Crystal, Space group, Case, Theory, Remark, Result
NbPd5, "C2/m, #12", "Pt at the Pd position (site 2 of 3), dopant: Pt, 3.33%", rev-vdW-DF2, -, electronic DOS in a window of about ±0.4 eV centered on the Fermi energy 0.802 states/eV per atom
TiNi3Al4, "I4/mmm, #139", "(100) surface plane, 7.7 Å thick film", HSE06, -, calculated energy gap 0.00 eV
BaBiO3, P-1, "Te substituting for Bi (site 2 of 2), 1 in 6", HSE06, -, substitution energy -1.08 eV
Ti3FeN, "Cmcm, #63", "(110) surface plane, 8.6 Å thick film", r2SCAN, -, E_vac − EF 3.03 eV
KBH4, "P42/nmc, #137", "(100) surface plane, 11.6 Å thick film", r2SCAN, -, ionisation energy 6.74 eV
MgZnTe2, "Pnma, #62", "(100) surface plane, 11.2 Å thick film", r2SCAN, -, E_vac − E_CBM 4.18 eV
Th5Pb4, "P63/mcm, #193", "Bi at the Pb position (8-fold site), 1-in-16 replacement", r2SCAN+SOC, doubtful: it includes the strain energy of another functional's geometry, substitution energy -0.43 eV
WRu3Si2, "P4/mmm, #123", -, PBEsol, -, electronic DOS in a window of about ±0.4 eV centered on the Fermi energy 0.426 states/eV per atom